Task: estimate the r2SCAN meta-GGA result for MnFeCoNi (R3m) (+4.5% biaxial strain in the (0001) plane, other dimensions held).
Answer: DOS within ~0.2 eV of EF 0.711 states/eV per atom, Fermi-surface average of vF 3.155 10⁵ m/s, degree of spin polarisation around EF -55.75 % and largest local magnetic moment (spin contribution) 3.362 Bohr magnetons

Task: estimate the MS1 result for As1 Ni3 Sr4 (Pmm2) (cell parameters taken from Sr4Ni3P).
Answer: DOS within ~0.2 eV of EF 0.568 states/eV per atom

Task: estimate the vdW-DF-cx result for CoPtNi2Si5 (P3m1).
Answer: DOS within ~0.2 eV of EF 0.384 states/eV per atom

Task: estimate the r2SCAN meta-GGA result for Se4 Ta2 Ti1 (C2/m).
Answer: DOS within ~0.2 eV of EF 0.493 states/eV per atom, degree of spin polarisation around EF 42.50 % and largest local magnetic moment (spin contribution) 1.097 Bohr magnetons